Simulation summary

At the r2SCAN+rVV10//rev-vdW-DF2 level, Pt8Al21 in I41/a (remark: not checked against measurements) shows a free energy of formation at 200 °C from harmonic phonons of -0.775 eV atom⁻¹, a free energy of formation at 300 °C from harmonic phonons of -0.772 eV atom⁻¹ and a free energy of formation at 400 °C from harmonic phonons of -0.768 eV atom⁻¹.
According to optB88-vdW//rev-vdW-DF2, TaO₂ in #88 (remark: not checked against measurements) has a Gibbs free energy of formation at 200 °C from solid Ta and O₂ gas at 1 bar (harmonic approximation) of -2.550 eV atom⁻¹, a Gibbs free energy of formation at 300 °C from solid Ta and O₂ gas at 1 bar (harmonic approximation) of -2.489 eV atom⁻¹ and a Gibbs free energy of formation at 400 °C from solid Ta and O₂ gas at 1 bar (harmonic approximation) of -2.428 eV atom⁻¹.
At the optB88-vdW//rev-vdW-DF2 level, gamma-Cu₅Zn₈ (remark: not checked against measurements) shows a free energy of formation at 200 °C from harmonic phonons of -0.088 eV atom⁻¹, a free energy of formation at 300 °C from harmonic phonons of -0.087 eV atom⁻¹ and a free energy of formation at 400 °C from harmonic phonons of -0.085 eV atom⁻¹.
According to rev-vdW-DF2, rock-salt TiN in #225 (remark: not checked against measurements) has a Gibbs free energy of formation at 200 °C from solid Ti and N₂ gas at 1 bar (harmonic approximation) of -1.674 eV atom⁻¹, a Gibbs free energy of formation at 300 °C from solid Ti and N₂ gas at 1 bar (harmonic approximation) of -1.625 eV atom⁻¹ and a Gibbs free energy of formation at 400 °C from solid Ti and N₂ gas at 1 bar (harmonic approximation) of -1.577 eV atom⁻¹.
According to optB88-vdW//rev-vdW-DF2, V₂H in #12 (remark: not checked against measurements) has a Gibbs free energy of formation at 200 °C from solid V and H₂ gas at 1 bar (harmonic approximation) of -0.026 eV atom⁻¹, a Gibbs free energy of formation at 300 °C from solid V and H₂ gas at 1 bar (harmonic approximation) of -0.003 eV atom⁻¹ and a Gibbs free energy of formation at 400 °C from solid V and H₂ gas at 1 bar (harmonic approximation) of 0.020 eV atom⁻¹.
At the optB88-vdW//rev-vdW-DF2 level, Zr₄Al₃ in #191 (remark: not checked against measurements) shows a free energy of formation at 200 °C from harmonic phonons of -0.437 eV atom⁻¹, a free energy of formation at 300 °C from harmonic phonons of -0.431 eV atom⁻¹ and a free energy of formation at 400 °C from harmonic phonons of -0.425 eV atom⁻¹.
According to rev-vdW-DF2, Ti₈C₅ in #166 (remark: not checked against measurements) has a free energy of formation at 200 °C from harmonic phonons of -0.793 eV atom⁻¹, a free energy of formation at 300 °C from harmonic phonons of -0.788 eV atom⁻¹ and a free energy of formation at 400 °C from harmonic phonons of -0.783 eV atom⁻¹.
According to r2SCAN+rVV10//rev-vdW-DF2, Sc2Al in P63/mmc (remark: not checked against measurements; counts from a magnetic state of an element, which rev-vdW-DF2 finds nonmagnetic) has a free energy of formation at 200 °C from harmonic phonons of -0.386 eV atom⁻¹, a free energy of formation at 300 °C from harmonic phonons of -0.385 eV atom⁻¹ and a free energy of formation at 400 °C from harmonic phonons of -0.383 eV atom⁻¹.
According to rev-vdW-DF2, C40 TaSi2 in P6422 (remark: not checked against measurements) has a free energy of formation at 200 °C from harmonic phonons of -0.428 eV atom⁻¹, a free energy of formation at 300 °C from harmonic phonons of -0.426 eV atom⁻¹ and a free energy of formation at 400 °C from harmonic phonons of -0.423 eV atom⁻¹.
At the RPBE//rev-vdW-DF2 level, Hf₃P in #86 (remark: not checked against measurements) shows a harmonic Gibbs free energy of formation at 200 °C from solid Hf and black phosphorus of -0.753 eV atom⁻¹, a harmonic Gibbs free energy of formation at 300 °C from solid Hf and black phosphorus of -0.750 eV atom⁻¹ and a harmonic Gibbs free energy of formation at 400 °C from solid Hf and black phosphorus of -0.746 eV atom⁻¹.
At the RPBE//rev-vdW-DF2 level, Pd₂B in #58 (remark: not checked against measurements; counts from a falsely ferromagnetic state of an element) shows a free energy of formation at 200 °C from harmonic phonons of -0.302 eV atom⁻¹, a free energy of formation at 300 °C from harmonic phonons of -0.305 eV atom⁻¹ and a free energy of formation at 400 °C from harmonic phonons of -0.309 eV atom⁻¹.
At the rev-vdW-DF2 level, MoCl₄ in #162 (remark: not checked against measurements; has imaginary modes; open d shells are described poorly without a U) shows a Gibbs free energy of formation at 200 °C from solid Mo and Cl₂ gas at 1 bar (harmonic approximation) of -0.669 eV atom⁻¹, a Gibbs free energy of formation at 300 °C from solid Mo and Cl₂ gas at 1 bar (harmonic approximation) of -0.606 eV atom⁻¹ and a Gibbs free energy of formation at 400 °C from solid Mo and Cl₂ gas at 1 bar (harmonic approximation) of -0.543 eV atom⁻¹.
At the RPBE//rev-vdW-DF2 level, orthorhombic SiP (remark: not checked against measurements) shows a harmonic Gibbs free energy of formation at 200 °C from solid Si and black phosphorus of -0.176 eV atom⁻¹, a harmonic Gibbs free energy of formation at 300 °C from solid Si and black phosphorus of -0.176 eV atom⁻¹ and a harmonic Gibbs free energy of formation at 400 °C from solid Si and black phosphorus of -0.175 eV atom⁻¹.
At the r2SCAN+rVV10//rev-vdW-DF2 level, triclinic WO₃ (remark: not checked against measurements; has imaginary modes) shows a Gibbs free energy of formation at 200 °C from solid W and O₂ gas at 1 bar (harmonic approximation) of -1.997 eV atom⁻¹, a Gibbs free energy of formation at 300 °C from solid W and O₂ gas at 1 bar (harmonic approximation) of -1.930 eV atom⁻¹ and a Gibbs free energy of formation at 400 °C from solid W and O₂ gas at 1 bar (harmonic approximation) of -1.865 eV atom⁻¹.
According to rev-vdW-DF2, Hf5Si3 in P63/mcm (remark: not checked against measurements) has a free energy of formation at 200 °C from harmonic phonons of -0.714 eV atom⁻¹, a free energy of formation at 300 °C from harmonic phonons of -0.711 eV atom⁻¹ and a free energy of formation at 400 °C from harmonic phonons of -0.709 eV atom⁻¹.
According to RPBE//rev-vdW-DF2, Ta₅N₆ in #193 (remark: not checked against measurements) has a Gibbs free energy of formation at 200 °C from solid Ta and N₂ gas at 1 bar (harmonic approximation) of -0.676 eV atom⁻¹, a Gibbs free energy of formation at 300 °C from solid Ta and N₂ gas at 1 bar (harmonic approximation) of -0.623 eV atom⁻¹ and a Gibbs free energy of formation at 400 °C from solid Ta and N₂ gas at 1 bar (harmonic approximation) of -0.571 eV atom⁻¹.